Formula & Symmetry & Method & Bare intraband plasma frequency ħω_p [eV] & Lowest unscreened intraband plasma energy over electric-field directions [eV] & Lowest volume plasmon energy E$_{p}$ [eV] & −ε′/ε″ (633 nm) & Solar absorptance α$_{s}$ (opaque) [%] & Fraction of daylight transmitted by a 10-nm-thick film [%] \\
\hline
Y4BiS2 & Cmcm & r2SCAN+rVV10 & 2.19 & 1.84 & 14.09 & 0.07 & 51 & 43 \\